Relaxed structures from a DFT study of an O vacancy near the interface of SiO2 on the polar faces of Al0.25Ga0.75N

They can include metastable forms and reference structures, such as a clean host or a free molecule. Learned potentials proposed many of the starting structures, and made any amorphous part.

A reaction's end (Al20Ga59H7N75O72Si33, charge +1), relaxed in r2SCAN:
266
Lattice="11.4786 0 0 -0.4415 11.4701 0 0.8757 -0.6175 24.9292" pbc="T T T"
N 2.293 8.825 0.45
N 8.49 7.164 0.489
N 4.623 11.051 0.579
N 9.402 4.142 0.683
N 6.239 4.882 0.747
N 3.294 5.705 0.719
N 0.158 6.432 0.706
N 5.418 7.923 0.681
N 1.034 3.38 0.849
N 10.75 9.55 0.849
N 7.782 10.316 0.844
N 1.875 0.401 0.874
N 10.372 1.12 0.932
N 7.223 1.892 0.87
N 4.132 2.685 0.952
Ga 8.029 5.393 1.248
Ga 10.29 7.698 1.229
Ga 4.092 9.29 1.208
Ga 6.788 0.072 1.345
Ga 3.744 0.835 1.299
Ga 11.153 4.684 1.334
Ga 1.92 7.017 1.264
Ga 7.216 8.505 1.3
Al 1.048 10.051 1.282
Ga 9.012 2.379 1.405
Ga 2.786 3.962 1.423
Al 5.019 6.163 1.372
Al 9.483 10.843 1.437
Al 0.592 1.644 1.459
Ga 5.909 3.158 1.498
N 8.037 5.435 3.241
N 10.278 7.707 3.214
N 4.11 9.214 3.218
N 1.104 9.969 3.203
N 6.777 0.075 3.302
N 3.731 0.842 3.281
N 0.628 1.632 3.326
N 11.173 4.675 3.283
N 5.011 6.206 3.277
N 1.977 6.997 3.256
N 7.162 8.472 3.255
N 9.447 10.782 3.314
N 8.977 2.392 3.354
N 5.911 3.193 3.414
N 2.812 3.983 3.36
Ga 1.956 0.316 3.865
Ga 10.327 1.111 3.928
Ga 4.124 2.639 3.941
Ga 1.036 3.425 3.941
Ga 9.395 4.199 3.918
Al 6.323 4.963 3.917
Al 3.268 5.733 3.903
Ga 0.169 6.465 3.865
Ga 8.516 7.207 3.882
Al 5.427 7.975 3.857
Al 2.388 8.744 3.874
Ga 10.785 9.487 3.857
Ga 7.663 10.261 3.91
Ga 4.574 11.007 3.909
Ga 7.21 1.861 3.961
N 1.951 0.326 5.817
N 6.333 4.958 5.82
N 3.243 5.737 5.812
N 0.196 6.429 5.847
N 8.528 7.226 5.842
N 5.422 8.01 5.777
N 2.417 8.719 5.807
N 10.781 9.496 5.815
N 10.325 1.098 5.873
N 7.194 1.825 5.903
N 4.12 2.633 5.89
N 1.004 3.43 5.877
N 9.449 4.202 5.872
N 7.629 10.294 5.88
N 4.604 10.992 5.884
Ga 8.981 2.39 6.44
Al 1.936 6.962 6.411
Ga 10.311 7.715 6.434
Al 4.152 9.239 6.444
Ga 1.074 10.015 6.428
Ga 9.438 10.764 6.439
Al 6.767 0.075 6.471
Ga 3.709 0.824 6.475
Ga 0.633 1.61 6.452
Ga 5.902 3.172 6.485
Ga 2.788 3.942 6.455
Al 11.191 4.676 6.45
Ga 8.087 5.446 6.514
Ga 5.018 6.23 6.496
Ga 7.183 8.484 6.48
N 11.194 4.636 8.344
N 1.942 6.934 8.319
N 6.763 0.094 8.378
N 3.685 0.864 8.446
N 0.673 1.561 8.403
N 8.975 2.378 8.366
N 2.82 3.896 8.401
N 10.288 7.733 8.387
N 4.199 9.214 8.369
N 1.095 10.074 8.399
N 9.449 10.75 8.406
N 5.874 3.209 8.451
N 8.047 5.425 8.479
N 5.073 6.227 8.504
N 7.145 8.454 8.458
Ga 10.33 1.122 8.91
Al 4.128 2.656 8.948
Ga 0.133 6.433 8.927
Ga 2.399 8.733 8.896
Al 1.967 0.346 9.037
Ga 7.214 1.894 9.02
Ga 1.047 3.367 9.046
Ga 9.426 4.148 9.025
Ga 3.289 5.661 9.029
Ga 10.822 9.486 8.999
Ga 7.639 10.256 8.959
Ga 4.572 11.022 9.029
Al 6.33 4.931 9.136
Ga 8.529 7.219 9.096
Al 5.437 7.984 9.147
N 10.319 1.129 10.832
N 4.098 2.7 10.793
N 2.381 8.655 10.83
N 9.443 4.07 10.95
N 0.167 6.459 10.855
N 7.689 10.27 10.909
N 1.991 0.357 11.001
N 7.266 1.889 10.981
N 1 3.267 11.01
N 3.221 5.696 11.026
N 10.864 9.53 11.008
N 6.327 4.911 11.107
N 8.554 7.227 11.051
N 4.556 10.999 11.053
Al 1.89 6.925 11.169
N 5.373 8.065 11.164
Ga 9.481 10.799 11.187
Ga 6.815 0.102 11.544
Ga 3.803 0.972 11.494
Ga 11.213 4.65 11.525
Al 0.552 1.488 11.57
Al 9.025 2.333 11.558
Ga 5.83 3.063 11.592
Al 3.948 9.3 11.641
Ga 1.198 10.011 11.571
Ga 2.761 3.868 11.668
Ga 8.171 5.384 11.664
Ga 10.357 7.712 11.724
Ga 7.251 8.521 11.686
Ga 4.989 6.194 11.814
O 5.116 1.97 13.059
O 2.58 9.718 13.079
O 11.631 0.776 13.166
H 2.813 3.775 13.188
H 10.574 7.88 13.234
O 7.093 -0.015 13.331
O 9.278 1.998 13.262
O 11.405 5.151 13.258
O 8.711 5.264 13.38
O 7.623 8.937 13.486
O 5.017 6.073 13.646
Si 10.321 1.094 14.054
Si 10.102 5.258 14.188
Si 7.337 10.328 14.186
H 9.441 -0.325 14.29
O 3.352 7.776 14.63
Si 5.224 2.323 14.658
Si 2.934 9.323 14.664
O 6.396 3.466 14.761
O 4.239 10.25 14.84
Si 4.175 6.411 14.98
O 3.747 2.768 15.145
O 10.164 4 15.199
O 10.118 6.565 15.179
O 3.02 5.294 15.259
O 10.73 1.51 15.54
O 5.655 1.091 15.613
O 1.18 3.328 15.712
O 6.702 10.356 15.655
Si 2.726 3.812 15.844
O 1.838 9.552 15.818
O 7.762 5.628 15.878
Si 5.198 10.983 15.912
Si 11.105 3.032 16.053
Si 7.129 4.119 16.064
Si 8.958 6.692 16.285
O 5.062 6.635 16.355
O 8.633 8.293 16.484
O 10.903 9.684 16.633
O 8.148 3.049 16.721
O 5.931 4.312 17.142
Si 0.941 9.417 17.18
Si 9.46 9.415 17.336
O 3.024 3.814 17.408
O 4.638 10.614 17.361
O 10.622 3.128 17.601
O 8.602 10.777 17.563
Si 5.588 5.802 17.684
O 9.464 6.212 17.746
O 1.047 7.959 17.918
Si 9.055 3.002 18.077
O 1.401 10.565 18.248
O 6.92 6.324 18.493
O 8.855 1.606 18.841
Si 3.128 4.642 18.774
O 4.391 5.664 18.751
O 9.844 8.935 18.835
Si 5.296 -0.419 18.915
Si 8.436 0.056 18.897
Si 8.424 5.813 18.929
O 6.854 -0.074 19.013
O 1.814 5.568 18.957
O 8.556 4.196 19.063
O 4.47 0.954 19.163
Si 1.366 7.09 19.279
Si 1.643 -0.351 19.781
O 4.418 9.771 19.817
O 3.348 3.47 19.852
O 2.068 1.196 19.992
O 2.599 7.831 20.011
Si 3.542 1.892 20.127
Si 9.905 9.866 20.176
O 8.591 10.792 20.215
O 11.137 10.903 20.177
O 8.896 6.519 20.293
O 11.564 6.921 20.274
Si 3.239 9.127 20.733
O 2.093 10.268 20.825
Si 10.175 7.15 21.065
O 10.005 8.745 21.316
O 4.293 1.914 21.552
O 5.8 -0.236 22.061
O 3.631 8.678 22.248
Si 5.238 1.16 22.603
O 10.105 6.47 22.564
O 6.143 8.633 23.147
O 5.356 4.189 23.223
O 1.556 7.298 23.236
O 11.478 4.27 23.278
O 2.754 4.687 23.342
O 6.435 1.934 23.385
O 10.2 1.903 23.378
O 8.782 4.098 23.38
O 7.396 6.247 23.392
O 1.555 0.87 23.499
O 4.672 6.607 23.537
Ga 6.019 10.374 23.504
O 8.207 -0.569 23.56
O 8.726 8.321 23.575
Si 2.693 8.37 23.557
O 10.342 10.338 23.619
O 4.141 0.61 23.745
Ga 7.02 3.715 23.726
Ga 1.192 5.56 23.677
Si 8.953 6.735 23.678
O 1.983 9.846 23.688
Si 10.21 3.449 23.792
Si 4.205 5.068 23.842
Si 6.146 7.232 23.83
Ga 11.286 0.583 23.878
Si 2.714 -0.074 24.041
Si 8.867 9.85 23.999
H 8.063 1.248 24.773
H 1.94 2.748 24.753
H 11.571 9.028 24.757
H 5.11 2.115 24.869

A reaction's end (Al20Ga59H7N75O72Si33, charge +1), relaxed in r2SCAN:
266
Lattice="11.4786 0 0 -0.4415 11.4701 0 0.8757 -0.6175 24.9292" pbc="T T T"
N 8.491 7.174 0.5
N 2.295 8.836 0.454
N 4.623 11.061 0.583
N 9.401 4.154 0.69
N 3.294 5.717 0.727
N 0.158 6.444 0.712
N 5.42 7.935 0.689
N 6.238 4.894 0.753
N 7.785 10.327 0.846
N 1.878 0.412 0.874
N 10.373 1.13 0.934
N 7.223 1.905 0.872
N 1.034 3.393 0.852
N 10.752 9.562 0.852
N 4.132 2.697 0.955
Ga 10.291 7.711 1.236
Ga 4.093 9.301 1.216
Ga 6.79 0.084 1.346
Ga 3.746 0.847 1.304
Ga 11.153 4.697 1.34
Ga 8.029 5.404 1.257
Ga 1.919 7.03 1.271
Ga 7.217 8.517 1.308
Al 1.05 10.064 1.286
Ga 9.012 2.39 1.407
Ga 2.786 3.974 1.429
Al 5.019 6.176 1.38
Al 9.484 10.855 1.441
Al 0.593 1.656 1.46
Ga 5.908 3.171 1.504
N 8.036 5.454 3.249
N 10.278 7.724 3.221
N 4.111 9.231 3.227
N 1.106 9.986 3.205
N 6.776 0.091 3.302
N 3.732 0.859 3.285
N 0.63 1.649 3.326
N 11.173 4.694 3.288
N 5.01 6.225 3.285
N 1.977 7.016 3.263
N 7.162 8.49 3.261
N 9.448 10.799 3.318
N 8.976 2.41 3.356
N 5.909 3.211 3.419
N 2.812 4.002 3.366
Ga 1.957 0.332 3.869
Ga 10.328 1.13 3.928
Ga 4.122 2.657 3.947
Ga 1.035 3.442 3.944
Ga 9.396 4.219 3.92
Al 6.322 4.982 3.922
Al 3.267 5.752 3.91
Ga 0.169 6.484 3.873
Ga 8.516 7.228 3.891
Al 5.429 7.995 3.867
Al 2.389 8.764 3.882
Ga 10.788 9.505 3.861
Ga 7.663 10.279 3.912
Ga 4.576 11.026 3.917
Ga 7.208 1.876 3.962
N 1.951 0.346 5.819
N 6.331 4.982 5.825
N 3.242 5.761 5.821
N 5.426 8.036 5.789
N 2.417 8.743 5.816
N 10.787 9.517 5.816
N 10.326 1.124 5.87
N 7.188 1.845 5.904
N 4.115 2.655 5.896
N 1.002 3.454 5.879
N 9.449 4.231 5.872
N 0.196 6.453 5.856
N 8.526 7.256 5.853
N 7.629 10.318 5.878
N 4.606 11.016 5.894
Ga 8.977 2.417 6.429
Al 1.937 6.988 6.42
Ga 10.313 7.742 6.444
Ga 1.073 10.04 6.442
Ga 9.439 10.785 6.432
Al 6.772 0.094 6.483
Ga 3.706 0.845 6.483
Ga 0.636 1.632 6.453
Ga 5.898 3.195 6.484
Ga 2.783 3.966 6.461
Al 11.191 4.7 6.456
Ga 8.086 5.474 6.515
Ga 5.018 6.257 6.501
Ga 7.186 8.52 6.498
Al 4.152 9.264 6.452
N 8.963 2.415 8.348
N 1.943 6.966 8.33
N 6.776 0.112 8.393
N 0.677 1.585 8.401
N 5.864 3.241 8.447
N 2.81 3.925 8.409
N 11.195 4.663 8.354
N 10.29 7.763 8.397
N 4.199 9.242 8.377
N 1.096 10.104 8.415
N 9.459 10.778 8.379
N 3.681 0.888 8.454
N 8.043 5.461 8.481
N 5.072 6.264 8.511
N 7.153 8.505 8.487
Ga 10.318 1.145 8.88
Al 4.119 2.683 8.945
Ga 0.135 6.463 8.933
Ga 2.401 8.765 8.911
Ga 7.206 1.923 9.006
Ga 9.42 4.176 9.017
Ga 3.288 5.689 9.033
Ga 10.81 9.529 9.021
Ga 7.686 10.308 9.009
Ga 4.574 11.052 9.036
Al 1.963 0.375 9.055
Ga 1.038 3.381 9.058
Al 6.325 4.962 9.13
Ga 8.532 7.253 9.095
Al 5.441 8.023 9.15
N 10.289 1.199 10.761
N 4.081 2.732 10.786
N 9.429 4.117 10.944
N 0.175 6.484 10.866
N 2.403 8.683 10.851
N 7.243 1.927 10.963
N 0.983 3.268 11.039
N 3.224 5.722 11.03
N 10.879 9.55 11.002
N 7.769 10.338 10.971
N 4.553 11.034 11.041
N 1.97 0.39 11.055
N 6.32 4.942 11.099
N 8.554 7.269 11.063
Al 1.899 6.954 11.177
N 5.397 8.111 11.195
Ga 9.59 10.899 11.408
Ga 6.816 0.138 11.541
Ga 3.81 1.01 11.526
Al 9.004 2.371 11.521
Ga 11.205 4.67 11.519
Al 0.473 1.475 11.563
Ga 5.815 3.092 11.569
Ga 7.274 8.595 11.633
Ga 1.202 10.024 11.581
Ga 2.75 3.889 11.669
Ga 8.159 5.418 11.651
Ga 10.372 7.748 11.71
Al 3.962 9.349 11.673
Ga 4.99 6.22 11.815
O 11.192 0.334 12.984
O 5.067 1.954 13.028
O 2.637 9.746 13.107
O 9.209 2.009 13.214
H 2.821 3.81 13.188
H 10.537 7.899 13.235
O 6.973 -0.098 13.312
O 11.384 5.155 13.256
O 8.682 5.357 13.377
O 5.032 6.069 13.646
O 7.848 9.153 13.566
Si 9.99 0.859 14.037
Si 10.076 5.237 14.174
H 8.245 8.49 14.155
Si 7.631 10.745 14.272
Si 5.176 2.279 14.634
O 3.285 7.701 14.61
O 6.366 3.411 14.745
Si 2.978 9.275 14.677
O 4.362 10.066 14.875
Si 4.158 6.371 14.971
O 3.703 2.726 15.121
O 10.097 3.939 15.133
O 3.015 5.245 15.246
O 10.121 6.515 15.206
O 10.724 1.423 15.364
O 5.568 1.033 15.573
O 1.135 3.275 15.602
O 6.833 10.507 15.668
Si 2.671 3.765 15.806
O 1.878 9.534 15.826
Si 11.06 2.93 15.921
O 7.774 5.55 15.903
Si 5.269 10.932 15.892
Si 7.107 4.045 16.054
O 5.065 6.595 16.337
Si 8.969 6.614 16.321
O 8.638 8.231 16.462
O 10.918 9.606 16.625
O 8.108 2.952 16.701
O 5.904 4.255 17.123
Si 0.964 9.374 17.175
Si 9.477 9.35 17.337
O 4.71 10.564 17.349
O 2.918 3.766 17.38
O 10.605 3.012 17.486
O 8.635 10.715 17.58
Si 5.576 5.747 17.666
O 9.476 6.175 17.782
O 1.071 7.921 17.924
Si 9.062 2.92 18.029
O 1.406 10.533 18.236
O 6.915 6.24 18.494
Si 3.096 4.589 18.742
O 4.359 5.612 18.705
O 8.881 1.544 18.831
O 9.848 8.862 18.834
Si 5.318 -0.469 18.905
Si 8.452 -0.001 18.905
Si 8.421 5.737 18.942
O 6.872 -0.111 19.037
O 8.58 4.121 19.018
O 1.798 5.523 18.972
O 4.471 0.892 19.149
Si 1.371 7.049 19.291
Si 1.65 -0.393 19.771
O 3.359 3.416 19.806
O 4.431 9.72 19.807
O 2.071 1.154 19.987
O 2.606 7.782 20.028
Si 3.55 1.844 20.106
Si 9.913 9.806 20.171
O 8.603 10.734 20.221
O 11.146 10.841 20.164
O 8.895 6.432 20.312
O 11.561 6.882 20.278
Si 3.25 9.088 20.731
O 2.104 10.229 20.811
Si 10.171 7.097 21.071
O 9.995 8.691 21.313
O 4.304 1.897 21.529
O 5.798 -0.245 22.066
O 3.638 8.662 22.252
Si 5.243 1.159 22.597
O 10.105 6.449 22.582
O 5.351 4.186 23.235
O 1.55 7.31 23.245
O 6.151 8.636 23.152
O 11.484 4.27 23.287
O 2.754 4.7 23.348
O 6.441 1.937 23.374
O 10.2 1.91 23.386
O 8.781 4.1 23.386
O 7.398 6.251 23.403
O 1.556 0.878 23.5
O 4.679 6.61 23.544
Ga 6.021 10.376 23.511
O 8.208 -0.564 23.563
O 8.736 8.325 23.58
Si 2.694 8.376 23.561
O 10.343 10.345 23.612
O 4.142 0.628 23.744
Ga 7.019 3.718 23.731
Ga 1.19 5.569 23.685
Si 8.955 6.739 23.691
O 1.995 9.858 23.682
Si 10.21 3.456 23.8
Si 6.15 7.238 23.839
Ga 11.287 0.588 23.88
Si 4.205 5.075 23.851
Si 2.718 -0.062 24.042
Si 8.87 9.856 24
H 8.062 1.262 24.775
H 1.94 2.765 24.756
H 11.572 9.038 24.76
H 5.105 2.126 24.87

A reaction's end (Al20Ga59H7N75O72Si33, charge +1), relaxed in r2SCAN:
266
Lattice="11.4786 0 0 -0.4415 11.4701 0 0.8757 -0.6175 24.9292" pbc="T T T"
N 8.52 7.174 0.509
N 2.335 8.835 0.47
N 4.668 11.071 0.589
N 9.449 4.154 0.691
N 3.337 5.717 0.734
N 0.2 6.44 0.726
N 5.449 7.947 0.699
N 6.278 4.896 0.757
N 1.926 0.419 0.895
N 10.423 1.13 0.936
N 7.274 1.908 0.871
N 1.082 3.393 0.86
N 10.793 9.563 0.862
N 7.828 10.343 0.865
N 4.183 2.694 0.956
Ga 10.334 7.711 1.239
Ga 4.134 9.314 1.227
Ga 3.795 0.849 1.317
Ga 8.074 5.4 1.258
Ga 1.964 7.031 1.28
Ga 7.256 8.528 1.314
Al 1.095 10.067 1.293
Ga 6.831 0.093 1.357
Ga 9.065 2.391 1.411
Ga 2.838 3.972 1.431
Ga 11.201 4.695 1.351
Al 5.064 6.181 1.383
Al 0.641 1.659 1.471
Ga 5.959 3.171 1.503
Al 9.534 10.858 1.451
N 8.106 5.449 3.249
N 10.344 7.727 3.223
N 4.176 9.236 3.239
N 1.169 9.987 3.215
N 6.841 0.095 3.314
N 3.797 0.858 3.299
N 0.694 1.65 3.336
N 11.24 4.692 3.298
N 5.077 6.227 3.289
N 2.042 7.021 3.268
N 7.227 8.491 3.269
N 9.517 10.802 3.325
N 9.046 2.408 3.359
N 5.981 3.206 3.417
N 2.879 4 3.369
Ga 2.02 0.333 3.879
Ga 10.396 1.129 3.942
Ga 4.195 2.657 3.947
Ga 9.464 4.212 3.93
Al 6.393 4.977 3.915
Al 3.331 5.754 3.905
Ga 0.237 6.487 3.874
Ga 8.588 7.223 3.888
Al 5.494 7.997 3.872
Al 2.455 8.768 3.89
Ga 10.853 9.506 3.871
Ga 7.734 10.282 3.913
Ga 4.645 11.026 3.93
Ga 7.284 1.879 3.971
Ga 1.104 3.441 3.954
N 2.032 0.346 5.831
N 6.422 4.968 5.813
N 3.319 5.766 5.81
N 8.623 7.245 5.847
N 5.509 8.036 5.798
N 2.503 8.75 5.828
N 10.869 9.52 5.827
N 10.415 1.12 5.883
N 7.29 1.842 5.914
N 4.211 2.654 5.893
N 1.089 3.453 5.89
N 9.538 4.217 5.884
N 0.285 6.46 5.852
N 7.723 10.319 5.876
N 4.697 11.013 5.913
Ga 2.88 3.969 6.447
Al 2.022 6.996 6.424
Al 6.874 0.093 6.484
Ga 3.791 0.849 6.476
Ga 0.718 1.63 6.475
Ga 9.078 2.404 6.466
Ga 5.997 3.185 6.488
Al 11.28 4.712 6.453
Ga 8.174 5.463 6.51
Ga 5.104 6.236 6.471
Ga 10.406 7.742 6.454
Ga 7.291 8.516 6.472
Al 4.236 9.263 6.467
Ga 1.154 10.04 6.458
Ga 9.528 10.789 6.454
N 11.298 4.697 8.341
N 2.046 6.987 8.338
N 6.903 0.11 8.395
N 3.787 0.891 8.442
N 0.781 1.591 8.427
N 9.094 2.388 8.398
N 2.936 3.938 8.384
N 10.404 7.767 8.405
N 7.288 8.491 8.444
N 4.302 9.238 8.427
N 1.185 10.102 8.431
N 9.552 10.781 8.404
N 5.987 3.212 8.455
N 8.144 5.439 8.471
N 5.178 6.219 8.457
Al 4.229 2.684 8.94
Ga 2.473 8.773 8.945
Ga 10.446 1.118 8.97
Ga 7.331 1.908 9.044
Ga 1.156 3.426 9.006
Ga 9.541 4.174 9.015
Ga 3.386 5.705 9.024
Ga 0.249 6.48 8.973
Al 5.596 7.953 9.043
Ga 7.786 10.284 9.023
Ga 4.701 11.094 8.998
Al 2.078 0.368 9.072
Al 6.43 4.938 9.123
Ga 8.653 7.227 9.078
Ga 10.895 9.535 9.06
N 4.204 2.72 10.776
N 10.473 1.148 10.888
N 1.138 3.389 10.938
N 9.566 4.108 10.928
N 0.308 6.532 10.913
N 2.537 8.743 10.948
N 2.119 0.385 11.023
N 7.38 1.894 11.028
N 3.333 5.759 11.003
N 8.679 7.214 11.025
N 5.566 7.991 11.002
N 10.943 9.564 11.026
N 7.84 10.282 10.994
N 4.717 11.041 11.037
N 6.417 4.913 11.099
Al 4.269 9.267 11.196
Al 2.027 7 11.275
Al 0.741 1.638 11.511
Ga 11.326 4.704 11.535
Ga 9.617 10.853 11.48
Ga 6.965 0.109 11.615
Ga 3.914 0.998 11.555
Al 9.159 2.378 11.554
Ga 5.923 3.065 11.572
Ga 2.883 3.925 11.628
Ga 8.266 5.386 11.637
Ga 7.374 8.482 11.605
Ga 10.458 7.758 11.748
Ga 1.234 10.056 11.69
Ga 5.083 6.191 11.805
O 5.066 1.841 13.023
H 2.953 3.859 13.144
O 0.535 1.449 13.214
O 9.361 2.044 13.242
O 11.386 5.137 13.29
H 10.448 7.896 13.271
H 10.216 -0.275 13.438
O 7.145 -0.199 13.438
O 8.68 5.168 13.369
O 1.488 9.585 13.432
O 7.215 8.609 13.489
O 4.944 6.134 13.635
Si 10.577 1.224 13.881
Si 10.062 5.195 14.196
Si 6.735 9.911 14.203
O 3.186 7.799 14.492
Si 5.085 2.245 14.621
O 6.257 3.386 14.692
Si 2.454 9.249 14.66
O 3.654 10.382 14.659
Si 4.021 6.449 14.93
O 3.621 2.735 15.091
O 10.106 3.956 15.226
O 2.911 5.276 15.202
O 10.015 6.517 15.167
O 10.704 1.421 15.475
O 5.471 0.97 15.551
O 6.024 9.952 15.609
O 1.082 3.304 15.772
Si 2.624 3.796 15.819
O 7.61 5.605 15.789
Si 4.664 10.899 15.823
Si 6.974 4.102 15.979
Si 11.012 2.935 16.057
O 1.751 9.319 16.089
Si 8.815 6.643 16.226
O 4.865 6.665 16.343
O 8.465 8.247 16.392
O 7.991 3.038 16.634
O 10.745 9.625 16.636
O 5.759 4.316 17.032
Si 0.725 9.329 17.316
Si 9.273 9.37 17.266
O 4.117 10.608 17.289
O 2.964 3.801 17.377
O 8.361 10.708 17.41
O 10.449 2.971 17.585
Si 5.417 5.784 17.637
O 9.293 6.178 17.701
Si 8.863 2.926 18.003
O 0.782 7.883 18.055
O 6.765 6.275 18.443
O 1.145 10.508 18.364
Si 8.158 -0.031 18.743
O 8.539 1.528 18.727
Si 4.993 -0.46 18.812
O 6.578 -0.24 18.754
Si 2.994 4.585 18.77
O 4.262 5.605 18.75
O 9.623 8.923 18.783
Si 8.264 5.75 18.883
O 8.393 4.131 18.994
O 1.666 5.49 18.968
O 4.287 0.957 19.134
Si 1.21 6.995 19.349
O 3.146 3.401 19.849
O 4.142 9.779 19.782
Si 1.408 -0.43 19.901
O 2.474 7.714 20.054
Si 9.646 9.839 20.136
O 8.311 10.739 20.083
O 1.936 1.084 20.151
Si 3.391 1.84 20.169
O 8.752 6.422 20.262
O 10.876 10.885 20.252
O 11.421 6.845 20.35
Si 3.049 9.057 20.744
O 1.814 10.097 20.905
Si 9.998 7.1 21.049
O 9.74 8.694 21.255
O 4.25 1.894 21.538
O 5.819 -0.225 22.041
O 3.588 8.658 22.227
Si 5.239 1.168 22.577
O 10.01 6.454 22.553
O 5.379 4.215 23.225
O 6.124 8.654 23.158
O 11.485 4.307 23.273
O 1.551 7.314 23.285
O 10.251 1.912 23.387
O 6.436 1.951 23.352
O 8.799 4.085 23.399
O 2.778 4.693 23.363
O 7.383 6.254 23.423
O 1.595 0.87 23.51
Ga 6.045 10.402 23.494
O 8.237 -0.559 23.562
O 4.67 6.63 23.56
O 8.71 8.331 23.632
Si 2.712 8.367 23.582
O 10.37 10.335 23.614
O 4.177 0.61 23.749
Ga 7.036 3.72 23.729
Ga 1.217 5.566 23.696
Si 8.934 6.743 23.715
O 2.022 9.85 23.735
Si 10.239 3.459 23.799
Si 6.146 7.257 23.85
Ga 11.325 0.579 23.881
Si 4.228 5.083 23.859
Si 8.895 9.864 24.019
Si 2.754 -0.066 24.065
H 8.121 1.26 24.774
H 1.987 2.763 24.763
H 11.617 9.038 24.77
H 5.159 2.113 24.87
